Simulation summary

r2SCAN+rVV10 predicts that MgZrRhTl in F-43m has a lowest optical vibration at Γ of 133 cm⁻¹ and a highest vibration at Γ, with the longitudinal shift of 294 cm⁻¹. r2SCAN+rVV10 gives Rb<sub>2</sub>ZrF<sub>6</sub> in P-3m1 a net moment of 0.00 μB per atom. HSE06 hybrid DFT predicts that BiO(NO<sub>3</sub>) in Aem2 has a computed least direct gap of 4.32 eV. HSE06 hybrid DFT gives ThNCl in R-3m a volume of 24.0 Å³ per atom. HSE06 hybrid DFT gives HfTi<sub>2</sub>S<sub>6</sub> in C2/m a computed band gap of 1.07 eV. r2SCAN with independent particles and HSE06's gap predicts that Na<sub>3</sub>Ga<sub>3</sub>S<sub>4</sub> in C2/m (gap: HSE06, wavelength: 1550, thickness: 500) has an absorption coefficient at 1550 nm of 0.00 per μm, a limiting solar efficiency of a film 500 nm thick of 19.8 % and an electronic permittivity by independent particles of 5.71. HSE06 hybrid DFT predicts that NaCa2AgSb2 in P21/m has a computed band gap of 1.01 eV. r2SCAN meta-GGA gives AcGaO<sub>3</sub> in Pm-3m a bulk modulus of 191 GPa. r2SCAN+rVV10 gives In2PoSe2 in R3m an energy of formation of -0.45 eV per atom. a calculation of effective masses (r2SCAN on HSE06's structure, without spin-orbit coupling) gives LiZn<sub>2</sub>GaO<sub>4</sub> in I-42m a hole mass in the lightest direction of 1.70 mₑ, a hole mass in the heaviest direction of 2.14 mₑ, a holes' distance to the next band at their edge of 0.00 eV, an electrons' least distance to the next band, among the states near their edge of 3.87 eV and a holes' least distance to the next band, among the states near their edge of 0.00 eV. Boltzmann equation in PET-MAD, on a structure that the potential relaxed and DFT didn't gives LuAlTeO6 in P312 (temperature: 300) a share of the lattice thermal conductivity that is tunnelling between modes at 300 K by the Boltzmann equation in a learned potential of 1 %, a share of the heat-carrying phonons' scattering that is by four-phonon collisions at 300 K by the Boltzmann equation in a learned potential of 5 % and a free path beyond which half of the heat is carried at 300 K by the Boltzmann equation in a learned potential of 50.7 nm. r2SCAN meta-GGA gives Sr<sub>2</sub>La<sub>2</sub>Sb<sub>3</sub> in Fdd2 a volume of 34.3 Å³ per atom. r2SCAN+rVV10 predicts that YSeS in P2<sub>1</sub>/c has a least plasma energy over polarisations of 0.86 eV, a share of sunlight that a flat surface absorbs of 59 %, a plasmonic quality −ε1/ε2 at 633 nm of 0.14, a reflectance at 633 nm of 52 %, a transmittance of daylight through a film 10 nm thick of 46 % and a contrast of the reflectance between polarisations at 633 nm of 39 points. r2SCAN meta-GGA gives LaCl<sub>2</sub> in I4/mmm a computed band gap of 0.00 eV. DFT (PBE) gives YbCuSiH in P4/nmm a net moment of 0.00 μB per atom. PBE+D3 predicts that Cd<sub>3</sub>SCl<sub>4</sub> in P-3m1 has a volume of 23.8 Å³ per atom. r2SCAN+rVV10 gives sulvanite-type Cu3TaS4 in P-43m a net moment of 0.00 μB per atom. linear response in r2SCAN gives Cu<sub>3</sub>BeP<sub>2</sub> in P-4m2 an electron-phonon coupling λ of 0.42. DFT (PBEsol) predicts that Ta4SiP in P4/mcc has an energy of formation of -0.66 eV per atom. r2SCAN meta-GGA predicts that CaMg<sub>4</sub>Pb<sub>2</sub>Ge in Amm2 has a net moment of 0.00 μB per atom. HSE06 hybrid DFT predicts that PbZr(BO3)2 in R-3 has a computed least direct gap of 5.56 eV. r2SCAN meta-GGA gives LiCoAlSi in F-43m an energy of formation of -0.34 eV per atom. HSE06 hybrid DFT predicts that ScAlN<sub>2</sub> in P3m1 has a computed band gap of 4.50 eV. r2SCAN with independent particles and rev-vdW-DF2's gap, where absorption reaches 1 per μm gives YInSe<sub>2</sub> in R-3m (remark: by direct transitions alone, 0.95 eV above the indirect gap) a photon energy at which absorption reaches 1 per μm of 1.62 eV.